Simulation summary

AlGa$_{4}$N$_{5}$ (#44), nitrogen-site arsenic (next to 4 Ga), 1 of 25 replaced; DFT (r2SCAN); ΔE$_{sub}$: 3.2 eV
Pt$_{3}$S$_{4}$Te$_{2}$ (#12); DFT (PBEsol); cell parameter a: 6.452 Å; unit-cell parameter b: 11.16 Å; cell length c: 5.117 Å; calculated density: 8.743 g/cm³; mean NN distance: 2.456 Å; β (conventional cell): 93.54 deg
PtNi2Te3Se2S (P1); r2SCAN+rVV10; electronic density of states near the Fermi level (within about 0.4 eV): 0.428 states/eV per atom; mixing enthalpy with respect to R3 PtNi$_{2}$Te$_{3}$Se$_{3}$ and R3 PtNi$_{2}$Te$_{3}$S$_{3}$: 1.267 meV per atom
TaHoBa$_{2}$O$_{6}$ (100) (#87), 5.9 Å thin film; hybrid DFT (HSE06); EA: 1.1 eV